Calculated properties

[PBEsol] CdHgBe2S4 in P3m1, No. 156, +0.75% uniaxial deformation along [0001]: volume = 19.2 Å³/atom
[GFN1-xTB (tight binding)] ZrSe2 in P21/c: volume = 23.3 Å³/atom